First-principles data

DFT (r2SCAN) predicts that the (100) surface of LaSbO4 [P21/c] has an E_surf of 0.90 J/m^2.